DFT results

Crystal, Symmetry, Theory, Calculated band gap E_g [eV]
tetragonal GeSi3, P-4m2, DFT-HSE06, 0.91
rhombohedral NaCdIn3(P2S6)3, R3, DFT-HSE06, 2.53
LaTaO4, P2/c, DFT-HSE06, 5.57
orthorhombic SrNb2Se4, P212121, DFT-HSE06, 1.11